Simulation summary

Compound	Space group	System	Method	Result
SrInGaO<sub>4</sub>	Imma, no. 74	-	r2SCANh	ΔH<sub>mix</sub> relative to SrIn<sub>2</sub>O<sub>4</sub> (Fd-3m) and SrGa<sub>2</sub>O<sub>4</sub> (Fd-3m) 8.316 meV atom⁻¹
InGa<sub>3</sub>Al<sub>2</sub>N<sub>6</sub>	C2, no. 5	point defect Si<sub>N</sub> (site 1 of 3), 1 out of 18	DFT-r2SCAN	unit-cell parameter a 10.31 Å; length of lattice vector b 4.619 Å; c-axis length 6.435 Å; average nearest-neighbor distance at the 4-coordinate dopant site 2.297 Å; change in cell volume per atom 4.199 %